DFT results

We ran DFT-HSE06 on SnSiS₃(110) surface in P2₁/c (terminated by S (out of 3 S) over S, S (out of SnS), Si, Si, S, Sn (out of SnS), 2 S (out of 3 S) and Sn, from the bulk band edges) and found that its ionization energy is 6.51 eV. When ZnBeTe₂(010) surface in Pmn2₁ (terminated by Te over Zn, from the bulk band edges) is calculated with r²SCAN+rVV10, the ionization energy is 5.14 eV. We ran DFT-r2SCAN on Ba₃Ti₂S₇(001) surface in I4/mmm (terminated by S over Ba, from the bulk band edges) and found that its ionization energy is 3.97 eV. When the (100) surface of MgHg3Te4 in P-43m (ending in half a plane of Hg over 2 Te, from the bulk band edges) is calculated with DFT-HSE06, the ionization energy is 5.40 eV. When melilite-type Ba₂FeGe₂O₇(101) surface (terminated by O over Ba, 2 O, Ge and FeO, from the bulk band edges) is calculated with DFT-HSE06, the ionization energy is 3.96 eV. When Cs₂CoO₃(001) surface in Cmce (terminated by half a plane of O over Co, from the bulk band edges) is calculated with r²SCAN+U, the ionization energy is 4.54 eV. When the (100) surface of CuAs2O6 in C2/c (ending in half a plane of Cu over O, from the bulk band edges) is calculated with DFT-HSE06, the ionization energy is 7.85 eV. We ran DFT-HSE06 on SrMg₂P₂(101̄1) surface in P3̄m1 (terminated by Mg over P, from the bulk band edges) and found that its ionization energy is 4.11 eV. When the (10-1) surface of Ca2ZrTiGe2O10 in P-1 (ending in Ca over O, from the bulk band edges) is calculated with DFT-HSE06, the ionization energy is 7.31 eV. When RbGd₂CuSe₄(100) surface in Cmcm (terminated by RbGd₂CuSe₄ over RbGd₂CuSe₄, from the bulk band edges) is calculated with r²SCAN+rVV10, the ionization energy is 4.48 eV. We ran DFT-HSE06 on the (11-1) surface of M-type GdTaO4 in C2/c (ending in O over Gd, from the bulk band edges) and found that its ionization energy is 6.57 eV. When the (1110) surface of Zn4BeS5 in I-4m2 (ending in Zn4BeS5 over Zn4BeS5, from the bulk band edges) is calculated with DFT-HSE06, the ionization energy is 6.74 eV. We ran DFT-HSE06 on the (010) surface of DyMoB4 in Pbam (ending in B over B and Dy, from the bulk band edges) (remark: 4f levels left out) and found that its ionization energy is 4.60 eV. When scheelite-type ScVO₄(001) surface in I4₁/a (terminated by 2 O over ScV, from the bulk band edges) is calculated with DFT-r2SCAN, the ionization energy is 8.06 eV. We ran r²SCAN+rVV10 on TlYTe₂(101̄4) surface in R3̄m (terminated by Te over TlY, from the bulk band edges) and found that its ionization energy is 4.05 eV. We ran DFT-HSE06 on ZnB₂O₄(010) surface in C2/c (terminated by 2 O over Zn and 2 B, from the bulk band edges) and found that its ionization energy is 9.09 eV.